amorphous mixed oxide of indium, gallium and zinc in the atomic proportions 4:2:3, O atom (bonded to 4 In; 3.95 Å from the defect) at an O vacancy holding one H (charge -1; as H on metal; the missing O was bonded to 1 In, 1 Ga and 2 Zn; nearest metals Ga at 1.7 Å, Zn at 2.1 Å, In at 2.5 Å, Zn at 2.9 Å and Zn at 3.5 Å) | LAK on r²SCAN geometries (remark: such values missed their lab check; a learned potential made the glass; it may ionize in a larger cell; metals trap two of the electrons, and in HSE06 such forms are almost never as stable as charge +1) | quadrupole coupling C_Q of ¹⁷O: 1.91 MHz
amorphous gallium-zinc oxide (1:2 Ga:Zn), O atom (bonded to 1 Ga and 3 Zn; 3.32 Å from the defect) at an O vacancy (charge +2; the missing O was bonded to 2 Ga and 2 Zn; nearest metals Zn at 1.6 Å, Zn at 2.1 Å, Ga at 2.4 Å, Ga at 2.9 Å and Zn at 3.1 Å) | HSE06 on r²SCAN geometries (remark: such values missed their lab check; a learned potential made the glass; includes a lasting rearrangement of the glass) | quadrupole coupling C_Q of ¹⁷O: 2.47 MHz
amorphous indium-gallium oxide (3:1 In:Ga), O atom (bonded to 4 In at 2.17 to 2.25 Å), defect-free, melt-quenched sample 4 | LAK on r²SCAN geometries (remark: such values missed their lab check; a learned potential made the glass) | quadrupole coupling C_Q of ¹⁷O: 2.05 MHz
InGaZnO₄ (amorphous), O atom (bonded to 2 In, 1 Ga and 1 Zn; 2.85 Å from the defect) at an O vacancy holding two H (charge 0; as two H on metals; the missing O was bonded to 2 In and 1 Zn; nearest metals In at 2.0 Å, In at 2.4 Å, Zn at 3.2 Å, Ga at 3.3 Å and Ga at 3.6 Å) | HSE06 on r²SCAN geometries (remark: such values missed their lab check; a learned potential made the glass) | quadrupole coupling C_Q of ¹⁷O: -2.40 MHz
amorphous mixed oxide of indium, gallium and zinc in the atomic proportions 2:1:2, O atom (bonded to 3 In and 1 Zn at 1.99 to 2.25 Å), defect-free, melt-quenched sample 1 | r2SCAN (remark: such values missed their lab check; a learned potential made the glass) | quadrupole coupling C_Q of ¹⁷O: 1.90 MHz | field-gradient asymmetry η: 0.61
Ga₂O₃ (amorphous), O atom (bonded to 3 Ga at 1.87 to 2.00 Å), defect-free, melt-quenched sample 1 | r²SCAN with semicore states (remark: such values missed their lab check; a learned potential made the glass) | quadrupole coupling C_Q of ¹⁷O: 4.50 MHz
amorphous In-Ga-Zn oxide (In:Ga:Zn = 3:1:2), O atom (bonded to 3 In; 2.80 Å from the defect) at an O vacancy (charge 0; the missing O was bonded to 1 In, 1 Ga and 2 Zn; nearest metals Ga at 1.8 Å, Zn at 1.9 Å, Zn at 2.4 Å, In at 2.5 Å and In at 3.4 Å) | r2SCAN (remark: such values missed their lab check; a learned potential made the glass) | quadrupole coupling C_Q of ¹⁷O: -4.97 MHz | field-gradient asymmetry η: 0.70
amorphous mixed oxide of indium, gallium and zinc in the atomic proportions 3:2:1, O atom (bonded to 1 In, 1 Ga and 1 Zn; to 2 In, 1 Ga and 1 Zn without the defect; 2.34 Å from the defect) at an O vacancy holding one H (charge +1; as H on metal; the missing O was bonded to 3 In and 1 Ga; nearest metals Ga at 2.1 Å, In at 2.2 Å, In at 2.3 Å, In at 2.6 Å and Zn at 3.6 Å) | HSE06 on r²SCAN geometries (remark: such values missed their lab check; a learned potential made the glass) | quadrupole coupling C_Q of ¹⁷O: 5.89 MHz
amorphous mixed oxide of indium, gallium and zinc in the atomic proportions 4:1:1, O atom (bonded to 2 In and 1 Ga at 1.88 to 2.13 Å), defect-free, melt-quenched sample 1 | LAK on r²SCAN geometries (remark: such values missed their lab check; a learned potential made the glass) | quadrupole coupling C_Q of ¹⁷O: 4.16 MHz
amorphous Ga-Zn oxide (Ga:Zn = 2:1), O atom (bonded to 3 Zn; 3.16 Å from the defect) at interstitial H (charge -1; as H on metal; nearest metals Zn at 1.6 Å, Zn at 1.7 Å, Zn at 2.4 Å, Zn at 2.8 Å and Ga at 3.5 Å) | HSE06 on r²SCAN geometries (remark: such values missed their lab check; a learned potential made the glass; usually not the lowest form at this charge; includes a lasting rearrangement of the glass) | quadrupole coupling C_Q of ¹⁷O: 4.77 MHz
In₂O₃ (amorphous), O atom (bonded to 4 In; 3.00 Å from the defect) at interstitial H (charge -1; as H on metal; nearest metals In at 1.8 Å, In at 1.9 Å, In at 2.8 Å, In at 2.9 Å and In at 3.5 Å) | LAK on r²SCAN geometries (remark: such values missed their lab check; a learned potential made the glass; usually not the lowest form at this charge) | quadrupole coupling C_Q of ¹⁷O: -2.56 MHz
amorphous mixed oxide of indium, gallium and zinc in the atomic proportions 5:1:3, O atom (bonded to 2 In and 2 Zn; 3.62 Å from the defect) at interstitial H (charge +1; as a hydroxyl; nearest metals Zn at 2.3 Å, In at 2.6 Å, In at 2.7 Å, In at 2.8 Å and In at 2.9 Å) | LAK on r²SCAN geometries (remark: such values missed their lab check; a learned potential made the glass) | quadrupole coupling C_Q of ¹⁷O: 2.03 MHz
amorphous gallium-zinc oxide (1:1 Ga:Zn), O atom (bonded to 3 Ga at 1.86 to 1.93 Å), defect-free, melt-quenched sample 2 | r²SCAN with semicore states (remark: such values missed their lab check; a learned potential made the glass) | quadrupole coupling C_Q of ¹⁷O: 5.28 MHz
amorphous mixed oxide of indium, gallium and zinc in the atomic proportions 1:3:6, O atom (bonded to 1 Ga and 2 Zn; 3.47 Å from the defect) at interstitial H (charge -1; as H on metal; nearest metals Ga at 1.6 Å, In at 2.4 Å, Zn at 2.9 Å, Ga at 2.9 Å and Ga at 3.0 Å) | r2SCAN (remark: such values missed their lab check; a learned potential made the glass; usually not the lowest form at this charge) | quadrupole coupling C_Q of ¹⁷O: 4.80 MHz | field-gradient asymmetry η: 0.38
amorphous In-Ga-Zn oxide (In:Ga:Zn = 1:4:1), O atom (bonded to 2 Ga and 2 Zn; 2.40 Å from the defect) at an O vacancy holding one H (charge +1; as H on metal; the missing O was bonded to 3 Ga; nearest metals Ga at 1.8 Å, Ga at 2.0 Å, Ga at 2.2 Å, Ga at 3.1 Å and Zn at 3.1 Å) | HSE06 on r²SCAN geometries (remark: such values missed their lab check; a learned potential made the glass) | quadrupole coupling C_Q of ¹⁷O: 3.99 MHz
amorphous mixed oxide of indium, gallium and zinc in the atomic proportions 1:1:4, O atom (bonded to 1 In and 3 Zn; 2.87 Å from the defect) at interstitial H (charge -1; as a hydroxyl; nearest metals In at 2.5 Å, Zn at 2.7 Å, Zn at 2.7 Å, Zn at 2.7 Å and Zn at 2.7 Å) | r2SCAN (remark: such values missed their lab check; a learned potential made the glass; metals trap two of the electrons, and in HSE06 such forms are almost never as stable as charge +1; includes a lasting rearrangement of the glass) | quadrupole coupling C_Q of ¹⁷O: -3.45 MHz | field-gradient asymmetry η: 0.18
amorphous mixed oxide of indium, gallium and zinc in the atomic proportions 2:2:1, O atom (bonded to 1 In, 2 Ga and 1 Zn at 1.98 to 2.29 Å), defect-free, melt-quenched sample 6 | r2SCAN (remark: such values missed their lab check; a learned potential made the glass) | quadrupole coupling C_Q of ¹⁷O: -2.46 MHz | field-gradient asymmetry η: 0.74
amorphous mixed oxide of indium, gallium and zinc in the atomic proportions 2:1:1, O atom (bonded to 2 In, 1 Ga and 1 Zn; 2.83 Å from the defect) at interstitial H (charge -1; as H on metal; nearest metals In at 1.8 Å, Ga at 2.6 Å, Zn at 2.7 Å, Zn at 2.7 Å and In at 2.7 Å) | HSE06 on r²SCAN geometries (remark: such values missed their lab check; a learned potential made the glass; usually not the lowest form at this charge; includes a lasting rearrangement of the glass) | quadrupole coupling C_Q of ¹⁷O: 4.32 MHz
amorphous gallium-zinc oxide (5:1 Ga:Zn), O atom (bonded to 3 Ga; 2.95 Å from the defect) at an O vacancy (charge +2; the missing O was bonded to 1 Ga and 2 Zn; nearest metals Ga at 2.3 Å, Zn at 2.9 Å, Ga at 2.9 Å, Zn at 2.9 Å and Ga at 3.3 Å) | r2SCAN (remark: such values missed their lab check; a learned potential made the glass) | quadrupole coupling C_Q of ¹⁷O: 5.50 MHz | field-gradient asymmetry η: 0.26
amorphous mixed oxide of indium, gallium and zinc in the atomic proportions 1:2:1, O atom (neighbours Ga at 1.88 Å (which has 4 O), Zn at 2.03 Å (4 O), Zn at 2.05 Å (4 O); 3.58 Å from the defect) at an O vacancy (charge +2; the missing O was bonded to 1 In and 2 Ga; nearest metals In at 1.8 Å, Ga at 2.1 Å, Ga at 2.9 Å, Zn at 3.2 Å and Ga at 3.3 Å) | HSE06 on r²SCAN geometries (remark: such values missed their lab check; a learned potential made the glass) | quadrupole coupling C_Q of ¹⁷O: -2.65 MHz | field-gradient asymmetry η: 0.76
amorphous indium-zinc oxide (1:1 In:Zn), O atom (bonded to 2 In and 2 Zn; 3.27 Å from the defect) (the higher in coupling of 2 such) at an O vacancy holding one H (charge +1; as H on metal; the missing O was bonded to 3 In and 1 Zn; nearest metals In at 2.0 Å, In at 2.3 Å, In at 2.5 Å, Zn at 2.6 Å and Zn at 2.6 Å) | LAK on r²SCAN geometries (remark: such values missed their lab check; a learned potential made the glass) | quadrupole coupling C_Q of ¹⁷O: 2.48 MHz
amorphous mixed oxide of indium, gallium and zinc in the atomic proportions 1:1:2, O atom (bonded to 1 Ga and 3 Zn; 3.73 Å from the defect) at an O vacancy (charge +2; the missing O was bonded to 2 In and 2 Zn; nearest metals In at 2.0 Å, Zn at 2.4 Å, In at 2.5 Å, Zn at 3.2 Å and Zn at 3.3 Å) | HSE06 on r²SCAN geometries (remark: such values missed their lab check; a learned potential made the glass; includes a lasting rearrangement of the glass; the sign means little, as η is near 1) | quadrupole coupling C_Q of ¹⁷O: -3.07 MHz
amorphous In-Ga-Zn oxide (In:Ga:Zn = 3:1:1), O atom (bonded to 2 In and 2 Zn at 2.00 to 2.21 Å), defect-free, quenched sample 2 | LAK on r²SCAN geometries (remark: such values missed their lab check; a learned potential made the glass; the sign means little, as η is near 1) | quadrupole coupling C_Q of ¹⁷O: -2.04 MHz
amorphous mixed oxide of indium, gallium and zinc in the atomic proportions 1:3:2, O atom (bonded to 3 Ga; 3.58 Å from the defect) at interstitial H (charge -1; as a hydroxyl; nearest metals Ga at 2.3 Å, Zn at 2.5 Å, Ga at 2.8 Å, Zn at 2.8 Å and Ga at 2.9 Å) | LAK on r²SCAN geometries (remark: such values missed their lab check; a learned potential made the glass; metals trap two of the electrons, and in HSE06 such forms are almost never as stable as charge +1; the sign means little, as η is near 1) | quadrupole coupling C_Q of ¹⁷O: 3.55 MHz
amorphous indium-zinc oxide (1:3 In:Zn), O atom (bonded to 2 In and 2 Zn; 3.39 Å from the defect) at an O vacancy holding one H (charge -1; as H on metal; the missing O was bonded to 1 In and 3 Zn; nearest metals Zn at 1.5 Å, Zn at 1.8 Å, In at 2.0 Å, Zn at 2.5 Å and Zn at 3.1 Å) | LAK on r²SCAN geometries (remark: such values missed their lab check; a learned potential made the glass; it may ionize in a larger cell; metals trap two of the electrons, and in HSE06 such forms are almost never as stable as charge +1; the sign means little, as η is near 1) | quadrupole coupling C_Q of ¹⁷O: 1.84 MHz
amorphous mixed oxide of indium, gallium and zinc in the atomic proportions 5:1:6, O atom (bonded to 1 In and 3 Zn at 1.97 to 2.18 Å), defect-free, melt-quenched sample 2 | r2SCAN (remark: such values missed their lab check; a learned potential made the glass) | quadrupole coupling C_Q of ¹⁷O: 1.40 MHz | field-gradient asymmetry η: 0.82
amorphous mixed oxide of indium, gallium and zinc in the atomic proportions 2:3:1, O atom (bonded to 3 Ga; 3.17 Å from the defect) at an O vacancy (charge 0; the missing O was bonded to 1 In, 1 Ga and 1 Zn; nearest metals Ga at 1.4 Å, Zn at 2.0 Å, In at 2.0 Å, In at 3.3 Å and Zn at 3.4 Å) | LAK on r²SCAN geometries (remark: such values missed their lab check; a learned potential made the glass) | quadrupole coupling C_Q of ¹⁷O: 4.77 MHz
amorphous mixed oxide of indium, gallium and zinc in the atomic proportions 2:1:3, O atom (bonded to 1 In and 3 Zn; 3.16 Å from the defect) at an O vacancy (charge +2; the missing O was bonded to 1 In, 1 Ga and 2 Zn; nearest metals Zn at 1.8 Å, In at 2.1 Å, Zn at 2.5 Å, Ga at 2.7 Å and Zn at 3.1 Å) | r2SCAN (remark: such values missed their lab check; a learned potential made the glass; includes a lasting rearrangement of the glass) | quadrupole coupling C_Q of ¹⁷O: 2.94 MHz | field-gradient asymmetry η: 0.89
amorphous In-Zn oxide (In:Zn = 1:5), O atom (bonded to 3 Zn; to 4 Zn without the defect; 3.37 Å from the defect) at an O vacancy holding one H (charge -1; as H on metal; the missing O was bonded to 4 Zn; nearest metals Zn at 1.8 Å, Zn at 1.9 Å, Zn at 2.4 Å, Zn at 2.6 Å and Zn at 3.2 Å) | HSE06 on r²SCAN geometries (remark: such values missed their lab check; a learned potential made the glass; it may ionize in a larger cell; metals trap two of the electrons, and in HSE06 such forms are almost never as stable as charge +1; the sign means little, as η is near 1) | quadrupole coupling C_Q of ¹⁷O: -2.97 MHz